First-principles data

## atomic H adsorbed on Al-terminated RuAl(100) precovered with 13.6 H per nm², slab area 1.61 × 10⁻¹⁴ cm² per cell
r²SCAN+rVV10//rev-vdW-DF2 results
remark: the same calculation in rev-vdW-DF2 missed its lab check on clean surfaces
reaction energy of formation from gaseous H2: -0.18 eV

## Ni(CH2CHCH)(ads) on Ni2Al3(10-11) with Al termination
RPBE//rev-vdW-DF2 results
remark: the same calculation in rev-vdW-DF2 missed its lab check
reaction energy of formation from solid nickel, gaseous CH4 and gaseous H2: 2.66 eV

## Ir(CH2CHCHCH2)Cp adsorbed on Ir(211) precovered with 7.7 CO per nm², slab area 1.82 × 10⁻¹⁴ cm² per cell
RPBE//rev-vdW-DF2 results
remark: the same calculation in rev-vdW-DF2 missed its lab check on clean surfaces
formation energy (against Ir(CH2CHCHCH2)Cp(g)): 0.56 eV
shift in adsorption energy vs. the clean surface (positive if weaker): 2.40 eV

## In on Si's site near the interface of amorphous SiO2 on amorphous InGaZnO4, 5.8 Å into the amorphous SiO2 from interface 2, at a site bonded to 4 O, Fermi level at the VBM of amorphous InGaZnO4, against tetragonal In and Si
HISS results
remark: one site in one model; a hybrid's energy for a metal is a doubtful reference; not checked against measurements
formation energy, charge state 0: 8.24 eV
formation energy, charge state -1: 9.53 eV

## oxygen vacancy in amorphous indium–tungsten oxide (In:W atomic ratio 14:1), averaged over sites, Fermi level at EC, chemical potential from ½O2
HSE results
remark: a learned potential made the glass; not checked against measurements; single trapped electrons weren't searched, and may be lower in hybrids
formation energy of the defect in the +2 charge state: 2.04 eV

## Hf-site Zn near the a-HfO2/a-InGa3Zn2O8 interface, in a-HfO2 at 1.3 Å from interface 2, site with 6 bonds to O, EF set at the a-InGa3Zn2O8 valence-band edge, against hcp Zn and hcp Hf phases
HISS results
remark: one site in one model; a hybrid's energy for a metal is a doubtful reference; not checked against measurements
formation energy, charge state 0: 10.38 eV
formation energy, charge state -1: 12.02 eV

## Al vacancy in the near-interface region of SiO2 on polar-face Al0.25Ga0.75N, 3.1 Å into the Al0.25Ga0.75N from interface 1, the metal face, (0001), of Al0.25Ga0.75N against SiO2, at a site bonded to 4 N, Fermi level at the VBM of Al0.25Ga0.75N, against fcc Al
r²SCAN results
remark: one site in one model; the defect moves or rebonds away from this site; not converged with the cell's size; an unsure charge correction; not checked against measurements
formation energy, charge state +4: 8.44 eV

## interstitial hydrogen near the interface between amorphous Al2O3 and the underlying amorphous In3GaZn2O8, 6.8 Å inside a-In3GaZn2O8 from interface 2, coordinated by 1 O (q = +1) or by 1 In and 1 Zn (q = -1), EF = EV of a-In3GaZn2O8, H2 molecule reference
HISS results
remark: one site in one model; its depth differs with its charge; not checked against measurements
formation energy, charge state -1: 4.05 eV

## SiH3SiHSiH3 adsorbed on I-precovered (5.2 nm⁻²) Si-terminated NbSi2(10-12), slab area 1.53 × 10⁻¹⁴ cm² per cell
r²SCAN+rVV10//rev-vdW-DF2 results
remark: the same calculation in rev-vdW-DF2 missed its lab check on clean surfaces; the surface itself rearranges; the layer rearranges into a higher form than its reference, and a lower one may exist
formation energy referenced to gas-phase SiH4 and H2: -0.57 eV

## Ga-site Al near the a-Al2O3/a-InGaZnO4 interface, 4.0 Å into the amorphous InGaZnO4 from interface 1, at a site bonded to 4 O, Fermi level at the VBM of amorphous InGaZnO4, against fcc Al and α-Ga
HSE results
remark: one site in one model; a hybrid's energy for a metal is a doubtful reference; not checked against measurements
formation energy, charge state 0: -2.72 eV

## an N vacancy near the interface of Si3N4 on Si(111), 0.8 Å into the amorphous Si3N4 from interface 1, at a site bonded to 3 Si, Fermi level at the VBM of Si, against N2 molecules
HISS results
remark: one site in one model; not checked against measurements
formation energy, charge state +1: 2.51 eV
formation energy, charge state 0: 4.19 eV
formation energy, charge state -1: 5.39 eV

## an As vacancy near the interface of Al2O3 on cation-terminated In0.5Ga0.5As(001), 4.9 Å into the In0.5Ga0.5As from interface 1, the upper cation-terminated (001) face of In0.5Ga0.5As against Al2O3, at a site bonded to 2 Ga + 2 In, Fermi level at the VBM of In0.5Ga0.5As, against grey As
r²SCAN results
remark: one site in one model; includes a wider rearrangement of the stack; not converged with the cell's size; not checked against measurements
formation energy, charge state 0: 2.92 eV

## Hf(cyclo[CCHCHCHCH])Cl adsorbed on Hf/N-terminated HfN(100)
RPBE//rev-vdW-DF2 results
remark: the same calculation in rev-vdW-DF2 missed its lab check
E_form using solid Hf and CH4, HCl and H2 gases as references: 3.86 eV

## H interstitial near the GeO2–Ge(111) interface, 2.2 Å into the amorphous GeO2 from interface 1, bonded to 1 O at charge +1, bonded to 1 O at charge -1, Fermi level at the VBM of Ge, against H2 molecules
HSE results
remark: one site in one model; the H stays a proton, with its electrons on the stack's own atoms; not checked against measurements
formation energy, charge state 0: 0.53 eV
formation energy, charge state -1: 1.03 eV

## an O vacancy in amorphous In-Sn-Zn oxide (In:Sn:Zn = 3:1:2), mean over sites, Fermi level at the conduction band minimum, against ½O2
DD-PBE0 results
remark: a learned potential made the glass; not checked against measurements
formation energy of the defect in the +2 charge state: 2.78 eV

## OH/Rh(211) with 1.7 EtCp nm⁻² preadsorbed, slab area 1.78 × 10⁻¹⁴ cm² per cell
RPBE//rev-vdW-DF2 results
remark: the same calculation in rev-vdW-DF2 missed its lab check on clean surfaces
formation energy referenced to gas-phase H2O and H2: -0.18 eV